Ir$_{4}$Cu$_{3}$O$_{12}$ [Im$\bar{3}$, cubic], neutral interstitial Ir (Ir$_{\mathrm{i}}$), 38-atom simulation cell
functional: HSE06 hybrid DFT
remark: doubtful: the run may have ended in a false, metastable or unconverged electronic or spin state
density of states within about 0.4 eV of the Fermi energy: 0.330 states/eV per atom

AuCu$_{2}$GaTe$_{4}$ [I$\bar{4}$2m, tetragonal], Ga-site Si (SiGa), 1 in every 4 substituted
functional: DFT-LDA
density of states within about 0.4 eV of the Fermi energy: 0.513 states/eV per atom

ZrCuGeAs [P4/nmm]
functional: HSE06 hybrid DFT
density of states within about 0.4 eV of the Fermi energy: 0.138 states/eV per atom

CaMgSb [I4/mmm, tetragonal]
functional: r2SCAN meta-GGA
density of states within about 0.4 eV of the Fermi energy: 0.183 states/eV per atom